DFT results

When the (100) RhBaGe₃ surface in I4mm (11.3-Å-thick slab) is calculated with r2SCAN, the E_vac − EF is 3.6 eV. We ran HSEsol on Na₂ZrCl₆ (sodium hexachlorozirconate(IV)) in R3̄ and found that its calculated lowest direct band-gap energy E_dir is 4.892 eV and its directional harmonic mean hole mass ⟨1/mh*⟩⁻¹ is 1.183 m0. When a (100) surface slab of TiSc₄As₅ (thickness ≈ 8 Å, indexed as {310} in the underlying cubic cell, Lu substituted for the outermost Sc) is calculated with r2SCAN, the E_vac − EF is 3.9 eV. When VCa₂O₄ in Pbam is calculated with PBEsol, the bulk modulus is 142 GPa.